At the r2SCAN+rVV10 level, a tetragonal P4mm PbZr0.5Ti0.5O3(001) ferroelectric capacitor with Cr(001) electrodes under short-circuit boundary conditions (16 cation planes thick, ending in (Zr,Ti)O2 below and PbO above, ordered alloy, bcc Cr strained to fit the film, abrupt single-domain model, polarized toward the top interface, planes counted from the interface that the polarization points away from) (remark: not checked against measurements) shows an average atoms-in-molecules (AIM) charge per cation in cation layer 7 of 2.46 e, an average atoms-in-molecules (AIM) charge per cation in cation layer 8 of 1.40 e, an average atoms-in-molecules (AIM) charge per cation in cation layer 9 of 2.46 e, an average atoms-in-molecules (AIM) charge per cation in cation layer 10 of 1.40 e, an average atoms-in-molecules (AIM) charge per cation in cation layer 11 of 2.46 e and an average atoms-in-molecules (AIM) charge per cation in cation layer 12 of 1.40 e.